We ran r2SCAN+SOC on cubic ZnMn2Se4 (Fd-3m, cubic) and found that its spin magnetization is 0.62 T. When rhombohedral Y2Co5Ga2 (R-3m, rhombohedral) is calculated with r2SCAN+SOC, the spin magnetization is 0.23 T. We ran r2SCAN+SOC on cubic Co10GaB3 (Fm-3m, cubic) and found that its spin magnetization is 1.04 T. We ran r2SCAN+SOC on orthorhombic CrMnFe2 (Immm, orthorhombic) and found that its spin magnetization is 1.37 T.